Y₄SnBi₂ (I4̄2d, #122), aluminum atom occupying a tin lattice site (AlSn), 1 out of 4 by r2SCAN => lattice parameter along the a axis 9.301 Å, length of lattice vector c 9.421 Å, ⟨d⟩ from the doped site to its 8 NNs 3.151 Å, relative variation of the volume per atom -0.348 %
V₇Al (R3̄m, #166), zinc atom occupying an aluminum lattice site (Zn_Al), 1 out of 4 by LDA => D(E) averaged from about 0.4 eV below to about 0.4 eV above EF 1.314 states/eV per atom
MgV2O4 (P3m1) by vdW-DF-cx (remark: doubtful: it includes the strain energy of another functional's geometry) => heat of formation -2.60 eV/atom
Au₃Al₂(1 0 0) slab (Pnma, #62), film 6.0 angstroms in thickness by HSE06 => vacuum work function 4.38 eV
Ca₂AsH(1 0 0) slab (P4/nmm, #129), film 6.5 angstroms in thickness by LDA => E_vac − E_VBM 3.47 eV
Co4Pt5Ni (P4/mmm) by PBEsol => D(E) averaged from about 0.4 eV below to about 0.4 eV above EF 1.200 states/eV per atom, spin polarization around the Fermi energy -47.58 %, largest local spin magnetic moment μ_spin 1.902 μB
Ba2CaS3 (P-3m1), As substituting for S (next to 3 Ba and 3 Ca), 1 in 12 by r2SCAN => lattice parameter along the a axis 4.405 Å, length of lattice vector c 10.71 Å, ⟨d⟩ from the doped site to its 6 NNs 3.141 Å, relative variation of the volume per atom 1.387 %
ordered Ba₀.₅Sr₀.₅GaAl (P4mm, #99), neutral gallium vacancy (VGa) (site 1 of 2), 24-atom host supercell, chemical potentials taken from the elemental phases by PBEsol => energy of formation 2.00 eV